tetragonal SrPdSb (space group I4_1md, #109), neutral antimony-site vacancy, 30-atom cell, chemical potentials of the pure elements | LDA (remark: doubtful: it includes the strain energy of another functional's geometry) | E_form 3.24 eV
(010) monoclinic NaMn3O6 surface (space group C2/m, #12), 16.9 Å slab | r2SCAN | highest spin moment of any atom 3.356 Bohr magnetons
orthorhombic Hf4NbMoC6 (space group Amm2, #38) | AM05 (remark: doubtful: it includes the strain energy of another functional's geometry) | E_form -0.63 eV per atom
orthorhombic Zr3TiO8 (space group Cmmm, #65) | HSE06 | theoretical direct band gap 4.360 eV
In4B4P2Sb5As (space group Fmm2) | LDA | theoretical Eg 0.00 eV
(100) tetragonal Cs2TiClBr5 surface (space group I4mm, #107), 7.5 Å slab | PBEsol | ionization potential 6.34 eV
monoclinic Pb2CdSeTe2 (space group C2/m, #12) | r2SCAN | volume 31.1 Å³/atom
tetragonal Hf5Ru4Zn (space group P4/mmm, #123), neutral zinc-site vacancy, supercell size: 40 atoms | r2SCAN | average outward breathing displacement of the defect's nearest neighbours -0.056 Å | maximum displacement of a host atom from its unrelaxed position 0.057 Å
monoclinic Ge4Se3Te (space group P2_1/m, #11) | r2SCAN+rVV10 | electron band mass 0.26 m_e
monoclinic TiNb10 (space group C2/m, #12), niobium-site scandium (site 1 of 5), site fraction 1/30 | HSE06 | D(E) averaged from about 0.4 eV below to about 0.4 eV above EF 1.160 states/eV per atom
tetragonal In4As3Sb (space group P-4m2, #115), neutral indium-site vacancy (next to 2 As and 2 Sb), supercell size: 32 atoms | r2SCAN | average outward breathing displacement of the defect's nearest neighbours -0.357 Å | maximum displacement of a host atom from its unrelaxed position 0.464 Å
Hf5TiN5 (space group C2/m) | optB88-vdW | D(E) averaged from about 0.4 eV below to about 0.4 eV above EF 0.404 states/eV per atom
(11-20) hexagonal Ti4GaC2Se surface (space group P-6m2, #187), 6.3 Å slab | r2SCAN | WF 3.58 eV
triclinic CuNb2O6 (copper(II) niobate) (space group P-1, #2) | PBEsol+U (remark: not the ground state) | magnetization M 0.11 Bohr magnetons per atom
orthorhombic LiAlSe2 (lithium aluminum diselenide) (space group Pna2_1, #33), (010) surface plane, 12.4 Å slab | HSE06 | E_vac − E_CBM 2.88 eV
orthorhombic Y2PtZn3 (space group Pmm2, #25), neutral zinc-site vacancy (next to 3 Zn), 24-atom cell, chemical potentials of the pure elements | LDA (remark: doubtful: it includes the strain energy of another functional's geometry) | E_form 1.60 eV